Q: What does DFT (PBEsol) give for PdScP in P-62m, No. 189 (remark: without LO-TO splitting)?
A: The highest zone-center phonon is 340 cm-1.